Calculated properties

| Crystal | Space group | Method | Reflectance at 450 nm [%] | Reflectance at 550 nm [%] | Reflectance at 633 nm [%] | Reflectance at 650 nm [%] |
|---|---|---|---|---|---|---|
| Mg6Pt5 | Cmmm | r²SCAN | 61 | 61 | 66 | 67 |
| SrTl2 | P63/mmc | r²SCAN | 60 | 70 | 68 | 68 |
| Y3CBi | Cmmm | r²SCAN | 39 | 38 | 39 | 39 |
| Al2GaNb | I-4m2 | r²SCAN | 53 | 50 | 53 | 53 |
| AuCa4Sn3 | P4/mmm | r²SCAN | 39 | 61 | 69 | 71 |
| CuGa3Y2 | Pmm2 | r²SCAN | 42 | 45 | 55 | 56 |
| Zr2VPdN | P4/mmm | r²SCAN | 50 | 52 | 51 | 51 |
| Al8La3Mg3 | Immm | r²SCAN | 63 | 60 | 60 | 60 |
| NRhSr | P42/mmc | r²SCAN | 44 | 36 | 51 | 52 |
| Cr2Ni9Ti | P4/mmm | r²SCAN | 65 | 67 | 65 | 64 |
| Ba3Pt2Zn2 | Immm | r²SCAN | 42 | 50 | 52 | 51 |
| As4BaRh6 | P-6m2 | r²SCAN | 52 | 55 | 51 | 52 |